DFT results

the Σ11 (113)[1-10] symmetric tilt grain boundary in fcc Cu (pulled along its normal at 0 K with the lateral lattice held, 22-site bicrystal 2.5 Å across at its narrowest with boundaries 12 Å apart) was studied in r2SCAN (remark: not checked against measurements; too small to tell from the scatter between runs), where its change in the ideal tensile strength from the perfect crystal's (that being pulled the same way in its smallest cell) equals -3.2 %.